Calculated properties

- Ga4Te2SeS in #156: PET-OMAD-S+D3(BJ) (machine-learned potential) E_form -0.39 eV/atom
- Ta2O5 in #59: r2SCAN meta-GGA E_form -3.10 eV/atom; vs experimental value: Ta2O5 (phase not stated): formation enthalpy = -2100 kJ/mol, or -3.1 eV/atom (298 K)
- NbNO in #109: MACE-MPA-0 (machine-learned potential) E_form -1.68 eV/atom
- ordered Ga0.8Al0.2P in #44: PET-MAD-S 1.6 (machine-learned potential) E_form -0.56 eV/atom
- In3GaSe2S2 in #6: PET-OMat-S+D3(BJ) (machine-learned potential) E_form -0.55 eV/atom
- Co2PtAl in #139: DFT (PBEsol) E_form -0.36 eV/atom
- Li2Al2SiGe3O12 in P1: PBEsol+D3 (remark: doubtful: it includes the strain energy of another functional's geometry) E_form -2.34 eV/atom
- W2MoS3Se3 in #8, 2D form, 1-layer: DFT-LDA E_form -0.79 eV/atom
- PbSnSTe in #160: PET-OMAD-S (machine-learned potential) E_form -0.40 eV/atom
- Bi4Te3SSe2 in #6: PBE+D3(BJ) E_form -0.29 eV/atom
- MgGeO3 in #155: DFT (PBEsol) E_form -2.21 eV/atom; vs experimental value: MgGeO3 (phase not stated): formation enthalpy = -1208.3 kJ/mol, or -2.5046 eV/atom (298 K)
- ordered SiSe1.5S0.5 in #8: PET-OMAD-S+D3(BJ) (machine-learned potential) E_form -0.45 eV/atom
- C49 TiSi2 in #63: DFT-LDA (remark: doubtful: it includes the strain energy of another functional's geometry) E_form -0.64 eV/atom; vs experimental value: TiSi2 (Fddd): formation enthalpy = -42.9 kcal/mol (298 K)
- scheelite ZrGeO4: DFT (PBE) (remark: doubtful: it includes the strain energy of another functional's geometry) E_form -2.52 eV/atom
- Na2MnCl4 in #55: DFT (PBE) E_form -1.52 eV/atom
- Cd3Hg2STe4 in #8: PET-MAD-S 1.6 (machine-learned potential) E_form -0.44 eV/atom